Simulation summary

Crystal, Case, Functional, Shortest Ti-Ti distance within the cluster [Å], Shortest distance to a surface Se atom [Å], Net Bader charge on the cluster [e], Net Hirshfeld spin moment on the cluster [μB], Adhesion energy against the free cluster frozen in this shape (positive if bound) [eV]
adsorbed titanium cluster of 2 atoms on single-layer MoSe2, "lowest-energy 2D structure, lying flat", r2SCAN+rVV10, 2.91, 2.39, 1.81, 0.5, 3.52